DFT results

| Formula | Space group | Theory | Remark | Total magnetic moment per atom [Bohr magnetons per atom] |
|---|---|---|---|---|
| Sc4S | R-3m, No. 166 | r2SCAN meta-GGA | the magnetic order is undecided | 0.0 |
| Sr8Sb4OF2 | I4/mmm, No. 139 | r²SCAN+rVV10 | - | 0.0 |
| ScTiN2 | I4_1/amd, No. 141 | r2SCAN meta-GGA | - | 0.0 |
| La4Ir6O19 | I23, No. 197 | r2SCAN meta-GGA | - | 0.1 |
| Sc5Se4S | R-3m | r2SCAN meta-GGA | - | 0.0 |
| Ag2CdSnTe4 | I-4, No. 82 | r²SCAN+rVV10 | - | 0.0 |
| Mg3Mn2Co7 | R-3m, No. 166 | r2SCAN meta-GGA | - | 1.5 |
| CrCo2B4 | Immm, No. 71 | r2SCAN meta-GGA | - | 0.0 |
| In2V2O7 | C2/m, No. 12 | r2SCAN meta-GGA | - | 0.0 |
| BiGaS3 | P2_1/m, No. 11 | r²SCAN+rVV10 | - | 0.0 |
| ScNb2O6 | P2_1/c, No. 14 | r²SCAN+rVV10 | the magnetic order is undecided | 0.1 |
| Hf5B6 | Cmmm, No. 65 | r2SCAN meta-GGA | - | 0.0 |
| SrMg2F6 | P-31m, No. 162 | r2SCAN meta-GGA | - | 0.0 |
| TiHg | P4/mmm, No. 123 | r2SCAN meta-GGA | - | 0.0 |
| NaSn4S8 | F-43m, No. 216 | r²SCAN+rVV10 | - | 0.0 |
| Hg5TeSe4 | I-4, No. 82 | r²SCAN+rVV10 | - | 0.0 |
| Ba6In2O | P2_1/c, No. 14 | r2SCAN meta-GGA | the magnetic order is undecided | 0.1 |
| V7Zn | R-3m, No. 166 | r2SCAN meta-GGA | the magnetic order is undecided | 0.1 |
| La3Rh4P4 | Immm, No. 71 | r2SCAN meta-GGA | - | 0.0 |
| Pt3In4 | R-3m | r2SCAN meta-GGA | - | 0.0 |
| Ca3Sb2O | Cmcm, No. 63 | r²SCAN+rVV10 | - | 0.0 |
| La2PtO4 | I4/mmm, No. 139 | r2SCAN meta-GGA | - | 0.0 |
| HfCrSi | Pnma | DFT (PBEsol) | - | 0.0 |
| Ti2Nb2C3 | R-3m, No. 166 | r2SCAN meta-GGA | - | 0.0 |